Computed values

[B2GP-PLYP-D3(BJ)//ωB97X-D3(BJ)] gaseous WCl5(OH2)⁻, triplet, anion of: aquapentachlorotungsten (remark: the singlet is spin-contaminated, so the true gap is probably about twice this): E(singlet) − E(triplet) = 0.34 eV